Calculations on H/Cu(111) with 1.5 H atoms nm⁻² adsorbed on the originally clean surface (0.66 nm² slab cell) with r²SCAN+rVV10 (remark: from a provisional projection) yield an average ICOHP(H–Cu) (added H at fcc site, bound to 3 Cu) of -1.29 eV and an average ICOBI-derived bond order between an added H atom in an fcc hollow and its 3 bonded Cu neighbors of 0.17.